First-principles data

Q: What does r2SCAN+rVV10 give for the reaction Si-N + H2O → Si-OH + H-N of one molecule with one Si-N bond in Si44N62H26 model of a-SiN:H with 20% hydrogen content (at one 1.74 Å bond picked for a low transition state, with the attacked Si bonded to 4 N, and the leaving N to 1 H and 2 Si at angles of 115° and 124° to the bond, in the product) (remark: the glass is a bond-switching model; the attacked bond doesn't fully break)?
A: The r(Si_attacked–N_leaving) is 1.99 Å, the distance from the molecule-derived O to the attacked Si site is 1.69 Å, the interatomic distance between the reacting molecule's O and the migrating H is 2.14 Å and the N(leaving)–H(transferred) distance is 1.03 Å.